Task: estimate the LAK on r²SCAN geometries result for beryllium-doped 3C-SiC (F-43m) with [Be_Si] = 7.6×10²⁰ cm⁻³ (1.56% of that sublattice) (periodically repeated neutral impurity with 3m point symmetry, at the pure host's r2SCAN lattice constants, SOC not included) (remark: not checked against measurements; another form is close in energy, and other methods may prefer it).
Answer: minority-spin VB edge shift (doped − undoped), lowest split level -0.261 eV, spectral weight of the lowest sublevel of the split VB edge for minority spin 15 %, doping-induced shift of the second-lowest level of the split valence band edge (minority spin) -0.077 eV, VBM spectral weight in the second lowest of its split levels (minority spin) 28 %, minority-spin ΔE of the third-lowest split VBM level relative to the undoped VBM 0.152 eV and spectral weight, third-lowest split VBM level, minority spin 51 %

Task: estimate the r²SCAN+rVV10 result for 2H-WS2 (P63/mmc) with Ti on 4.17% of the W sites (7.7×10²⁰ cm⁻³) (bulk layered crystal, periodic array of neutral dopants, at the undoped r2SCAN+rVV10 lattice) (remark: not checked against measurements).
Answer: ⟨Δa/a⟩ expected on full cell relaxation -0.074 %, stress-free strain along c -0.988 %, fractional change in lattice spacing normal to c if the supercell were relaxed 0.383 %, (Δa/a)/N_dopant -0.97 Å^3 and calculated ΔEg from dopant-induced strain only -0.056 eV

Task: estimate the B2GP-PLYP-D3(BJ)//ωB97X-D3(BJ) result for the gas-phase dissociative electron attachment e⁻ + Te(NHMe)(NEtMe) → Te(NEtMe) + NHMe⁻ (remark: not checked against measurements).
Answer: thermodynamic threshold energy at 0 K 1.59 eV

Task: estimate the ωB97M-V//ωB97X-D3(BJ) result for gaseous BH(tBu)2 (name: bis(tert-butyl)borane) (remark: not checked against measurements; more diffuse functions might bind the anion more; the ion is at best metastable).
Answer: adiabatic electron affinity -0.34 eV and anion vertical detachment energy 0.03 eV

Task: estimate the LAK on r²SCAN geometries result for an O atom (bonded to 2 Ga and 1 Zn; 2.71 Å from the defect) at an O vacancy holding one H (charge -1; as H on metal; the missing O was bonded to 2 Ga and 1 Zn; nearest metals Ga at 1.2 Å, Ga at 1.7 Å, Zn at 2.7 Å, Ga at 3.5 Å and Zn at 3.6 Å) in amorphous oxide of Ga and Zn in the atomic ratio 1:1 (remark: such values missed their lab check; a learned potential made the glass; metals trap two of the electrons).
Answer: ¹⁷O quadrupolar coupling constant C_Q 5.12 MHz

Task: estimate the r²SCAN on HSE06 geometries result for Cd on Sn's site in rutile SnO2 (P42/mnm) (charge +1, spin 3/2, about C1 symmetry, nucleus: Sn with 6 O at 1.99 to 2.11 Å, 2.11 Å from the atom with the most spin) (remark: the isotropic part lacks core polarization).
Answer: ¹¹⁹Sn isotropic hyperfine parameter 62.7 MHz and A_dip(¹¹⁹Sn) (A∥ = A_iso + 2A_dip) 1.55 MHz

Q: What does HSE06 on r²SCAN geometries give for an O atom (neighbours Ga at 1.85 Å (which has 4 O), Ga at 1.89 Å (4 O), Ga at 2.05 Å (5 O); 2.8 Å from the defect) at an O vacancy (charge +2; the missing O was bonded to 1 In and 2 Ga; nearest metals In at 2.1 Å, Ga at 2.2 Å, Ga at 2.4 Å, Ga at 3.0 Å and Ga at 3.7 Å) in amorphous In-Ga oxide (In:Ga = 1:2) (remark: such values missed their lab check; a learned potential made the glass; includes a lasting rearrangement of the glass)?
A: The ¹⁷O quadrupolar coupling constant C_Q is -6.60 MHz and the electric field gradient asymmetry parameter is 0.81.

Task: estimate the optB86b-vdW on r²SCAN geometries result for Zr migration by the vacancy mechanism in WC (P-6m2) (on W's site, paired with a vacancy of W) (remark: not checked against measurements; may not be converged with the cell's size).
Answer: solute–vacancy binding energy (positive = attractive) 0.62 eV